Computed values

## zinc-blende ZnS, Au_Zn center, net spin 2 μB at charge +1 and 1 μB at charge 0
DFT-r2SCAN results
remark: such values missed their lab check
effective phonon energy at charge +1, +1/0 configuration coordinate: 8 meV
E_rel (q = 0, from the q = +1 geometry): 0.16 eV
HR factor, q = 0, starting at the q = +1 geometry: 11
effective phonon energy at charge 0, +1/0 configuration coordinate: 9 meV
FWHM at 0 K of the luminescence from electron capture by a centre of charge +1: 0.16 eV

## monoclinic ZrO₂, Si_Zr–C_O complex, charge -1, spin 1/2, on the O site with 4 Zr at a mean 2.21 Å, about C1 symmetry, nucleus: Zr with 6 O at 2.03 to 2.35 Å and 1 C at 2.35 Å, 2.35 Å from the atom with the most spin
PBEsol on HSE06 geometries results
remark: this charge is never the stable one; the isotropic part is numerically unsure by about 3 MHz; the isotropic part lacks core polarization
⁹¹Zr Fermi contact term A_iso: -12.2 MHz